one Rh atom on free-standing single-layer h-BN with a tetravacancy (one N and its three neighbours) where O replaces each of the 6 rim atoms, adatom at its binding site by r²SCAN+rVV10 -> Bader charge of Rh 0.20 e, Hirshfeld moment of Rh 1.00 μB, net spin moment 1 μB, shortest Rh-O distance 2.12 Å, shortest Rh-B distance 2.18 Å
bare Rh(111) slab, surface Rh atom (bonded to 9 Rh, and to Si of the adsorbate; level with the adsorbate-free surface's top heavy atom; one of 2 alike) beside reacted SiMe3Cl (split into C2H6Si (on Rh), CH3 (on Rh) and Cl (on Rh)), surface concentration Γ = 1.01 nm⁻² by r²SCAN on r²SCAN+rVV10 geometries (remark: other products may be lower) -> Bader charge of Rh (ground state) -0.01 e, Bader charge of Rh (with the core hole, counting its charge) -0.12 e
Rh atom inserted into amorphous Ti47N33O20, atom relaxed after insertion at the largest voids, unweighted mean over sites by DFT (r2SCAN) (remark: a learned potential made the glass) -> Bader charge of Rh (at rest) -0.47 e, Bader volume of Rh (at rest) 18.8 Å³, magnetic moment of Rh (at rest) 0.0 μB, distance from Rh to its nearest atom (at rest) 2.04 Å
one rhodium atom on an unsupported 1H-TaS2 monolayer with a pair of sulfur vacancies stacked directly above one another in the two faces, adatom at its binding site by rev-vdW-DF2 -> Bader charge of Rh -0.78 e, Hirshfeld moment of Rh 0.00 μB, net spin moment 0 μB, shortest Rh-Ta distance 2.44 Å
one Rh atom on free-standing graphene with a four-atom hole (one C and its three neighbours) whose 6 rim atoms each carry one H, where it lands by r²SCAN+rVV10 -> Bader charge of Rh 0.23 e, Hirshfeld moment of Rh 0.05 μB, net spin moment 1 μB, shortest Rh-H distance 1.75 Å, shortest Rh-C distance 1.97 Å
Rh_Ta substitutional defect in amorphous Ta50N32O18, unweighted average over sites by DFT (r2SCAN) (remark: a learned potential made the glass) -> Bader charge of Rh -0.31 e, Bader volume of Rh 16.5 Å³, magnetic moment of Rh 0.0 μB, distance from Rh to its nearest atom 2.06 Å
α-alumina, Rh interstitial, charge -1, atom: Rh with 5 O at 2.00 to 2.56 Å and 4 Al at 2.17 to 2.59 Å, part of the defect by DFT (r2SCAN) -> Bader charge of Rh (ground state) -0.90 e
Rh_Ta substitutional defect in amorphous Ta36Si14N50, unweighted average over sites by DFT (r2SCAN) (remark: a learned potential made the glass) -> Bader charge of Rh 0.42 e, Bader volume of Rh 13.5 Å³, magnetic moment of Rh 0.0 μB, distance from Rh to its nearest atom 2.09 Å
Rh_W substitutional defect in amorphous W64B20N16, unweighted average over sites by DFT (r2SCAN) (remark: a learned potential made the glass) -> Bader charge of Rh -0.43 e, Bader volume of Rh 15.1 Å³, magnetic moment of Rh 0.0 μB, distance from Rh to its nearest atom 2.15 Å
Rh_Ru substitutional defect in amorphous Ru80P20, unweighted average over sites by DFT (r2SCAN) (remark: a learned potential made the glass) -> Bader charge of Rh -0.19 e, Bader volume of Rh 14.4 Å³, magnetic moment of Rh 0.0 μB, distance from Rh to its nearest atom 2.34 Å
Rh_Ru substitutional defect in amorphous Ru50Ti50, unweighted average over sites by DFT (r2SCAN) (remark: a learned potential made the glass) -> Bader charge of Rh -1.23 e, Bader volume of Rh 19.6 Å³, magnetic moment of Rh 0.0 μB, distance from Rh to its nearest atom 2.48 Å
single Rh atom on free-standing monolayer 1H-MoSe2 with a V_MoSe6 vacancy complex (one Mo and its six Se neighbours missing), adatom at its binding site by r²SCAN+rVV10 -> Bader charge of Rh -0.12 e, Hirshfeld moment of Rh 0.60 μB, net spin moment 3 μB, shortest Rh-Se distance 2.38 Å, shortest Rh-Mo distance 2.48 Å
Rh atom inserted into amorphous ZrB2, atom relaxed after insertion at the largest voids, unweighted mean over sites by DFT (r2SCAN) (remark: a learned potential made the glass) -> Bader charge of Rh (at the easiest hop's saddle) -0.83 e, Bader volume of Rh (at the easiest hop's saddle) 17.9 Å³, magnetic moment of Rh (at the easiest hop's saddle) 0.0 μB, distance from Rh to its nearest atom (at the easiest hop's saddle) 2.06 Å
Mo (molybdenum) in No. 229, substitutional Rh atom by DFT (r2SCAN) -> Bader charge of Rh -0.96 e, magnetic moment of Rh 0.0 μB, relaxation volume -1.7 Å³, shortest Rh-Mo distance 2.76 Å
TiSi2 (titanium disilicide) in No. 70, Rh diffusing by the vacancy mechanism, occupying the Ti lattice site, associated with a missing Ti atom, lattice constants in the order c > b > a by DFT (r2SCAN) -> Bader charge of Rh (in the lowest state) -0.80 e, magnetic moment of Rh (in the lowest state) 0.0 μB, relaxation volume (in the lowest state) -8.2 Å³, shortest Rh-Si distance (in the lowest state) 2.50 Å, shortest Rh-Ti distance (in the lowest state) 3.20 Å
Al3Sc (scandium trialuminide) in No. 221, Rh replacing Sc by DFT (r2SCAN) -> Bader charge of Rh -2.92 e, magnetic moment of Rh 0.0 μB, relaxation volume -3.7 Å³, shortest Rh-Al distance 2.47 Å